First-principles data

Q: What does r2SCAN give for Re5Dy12C15 (space group P-62m, #189)?
A: The plasma frequency is 1.43 eV, the root mean square (RMS) electron velocity on the Fermi surface is 2.02 ×10⁵ m/s, the resistivity–mean free path product (ρλ) is 53.3 ×10⁻¹⁶ Ω m², the lowest Drude plasma frequency is 1.36 eV, the Drude plasma energy (maximum over directions) is 1.47 eV and the ρλ product along the best axis is 51.3 ×10⁻¹⁶ Ω m².

Task: estimate the r2SCAN result for Pd3NiTi2HfAs4 (space group Pm, #6).
Answer: plasma frequency 0.78 eV, root mean square (RMS) electron velocity on the Fermi surface 1.68 ×10⁵ m/s, resistivity–mean free path product (ρλ) 150 ×10⁻¹⁶ Ω m², lowest Drude plasma frequency 0.48 eV, Drude plasma energy (maximum over directions) 1.03 eV and ρλ product along the best axis 85.4 ×10⁻¹⁶ Ω m²

Q: What does r2SCAN give for Zn7Cr (space group Fm-3m, #225)?
A: The plasma frequency is 4.49 eV, the root mean square (RMS) electron velocity on the Fermi surface is 6.03 ×10⁵ m/s and the resistivity–mean free path product (ρλ) is 16.8 ×10⁻¹⁶ Ω m².

Task: estimate the r2SCAN result for Zr2ScN3 (space group Immm, #71).
Answer: plasma frequency 6.80 eV, root mean square (RMS) electron velocity on the Fermi surface 9.03 ×10⁵ m/s, resistivity–mean free path product (ρλ) 9.96 ×10⁻¹⁶ Ω m², lowest Drude plasma frequency 5.87 eV, Drude plasma energy (maximum over directions) 7.31 eV and ρλ product along the best axis 8.90 ×10⁻¹⁶ Ω m²

Q: What does r2SCAN give for Co2HfP2 (space group I4/mmm, #139)?
A: The plasma frequency is 2.77 eV, the root mean square (RMS) electron velocity on the Fermi surface is 4.57 ×10⁵ m/s, the resistivity–mean free path product (ρλ) is 30.4 ×10⁻¹⁶ Ω m², the lowest Drude plasma frequency is 2.49 eV, the Drude plasma energy (maximum over directions) is 3.25 eV and the ρλ product along the best axis is 23.0 ×10⁻¹⁶ Ω m².

Q: What does r2SCAN give for MnYbGe (space group Pnma, #62)?
A: The plasma frequency is 1.04 eV, the root mean square (RMS) electron velocity on the Fermi surface is 1.26 ×10⁵ m/s, the resistivity–mean free path product (ρλ) is 63.0 ×10⁻¹⁶ Ω m², the lowest Drude plasma frequency is 0.84 eV, the Drude plasma energy (maximum over directions) is 1.15 eV and the ρλ product along the best axis is 48.3 ×10⁻¹⁶ Ω m².

Task: estimate the r2SCAN result for V5Mo2Cr2 (space group P-1).
Answer: plasma frequency 4.28 eV, root mean square (RMS) electron velocity on the Fermi surface 3.00 ×10⁵ m/s, resistivity–mean free path product (ρλ) 8.98 ×10⁻¹⁶ Ω m², lowest Drude plasma frequency 3.87 eV, Drude plasma energy (maximum over directions) 4.77 eV and ρλ product along the best axis 7.51 ×10⁻¹⁶ Ω m²

Q: What does r2SCAN give for Fe3Co (space group I4/mmm)?
A: The plasma frequency is 5.72 eV, the root mean square (RMS) electron velocity on the Fermi surface is 6.35 ×10⁵ m/s, the resistivity–mean free path product (ρλ) is 11.4 ×10⁻¹⁶ Ω m², the lowest Drude plasma frequency is 5.68 eV, the Drude plasma energy (maximum over directions) is 5.81 eV and the ρλ product along the best axis is 11.3 ×10⁻¹⁶ Ω m².

Task: estimate the r2SCAN result for Sc6HfS8 (space group Fm-3m).
Answer: plasma frequency 4.49 eV, root mean square (RMS) electron velocity on the Fermi surface 5.34 ×10⁵ m/s and resistivity–mean free path product (ρλ) 14.4 ×10⁻¹⁶ Ω m²

Task: estimate the r2SCAN result for Mg3Ga2 (space group P4/mbm).
Answer: plasma frequency 6.92 eV, root mean square (RMS) electron velocity on the Fermi surface 9.92 ×10⁵ m/s, resistivity–mean free path product (ρλ) 10.9 ×10⁻¹⁶ Ω m², lowest Drude plasma frequency 5.51 eV, Drude plasma energy (maximum over directions) 9.10 eV and ρλ product along the best axis 6.96 ×10⁻¹⁶ Ω m²

Q: What does r2SCAN give for Sn3Rh4Sr2 (space group Cmce, #64)?
A: The plasma frequency is 2.53 eV, the root mean square (RMS) electron velocity on the Fermi surface is 3.47 ×10⁵ m/s, the resistivity–mean free path product (ρλ) is 28.3 ×10⁻¹⁶ Ω m², the lowest Drude plasma frequency is 2.41 eV, the Drude plasma energy (maximum over directions) is 2.61 eV and the ρλ product along the best axis is 27.1 ×10⁻¹⁶ Ω m².

Q: What does r2SCAN give for GaZnCaSr (space group Amm2, #38)?
A: The plasma frequency is 3.28 eV, the root mean square (RMS) electron velocity on the Fermi surface is 3.89 ×10⁵ m/s, the resistivity–mean free path product (ρλ) is 20.2 ×10⁻¹⁶ Ω m², the lowest Drude plasma frequency is 2.13 eV, the Drude plasma energy (maximum over directions) is 4.38 eV and the ρλ product along the best axis is 12.9 ×10⁻¹⁶ Ω m².